At the r2SCAN ΔSCF level, a Ga substitutional on Al complexed with a Zr substitutional on Al (Ga_Al–Zr_Al) in sapphire (Al2O3) (charge -1, atom: Zr with 6 O at 2.05 to 2.18 Å and 1 Ga at 2.52 Å, part of the defect) (remark: such values missed their lab check, which had only other elements) shows a Zr 3d core-level shift with respect to Zr_Al in the +1 charge state of -3.38 eV, an initial-state contribution to the Zr 3d core-level shift relative to substitutional Zr on the Al site in charge state +1 of -2.84 eV and a final-state screening term in ΔEB(Zr 3d) relative to Zr_Al(q = +1) of -0.54 eV.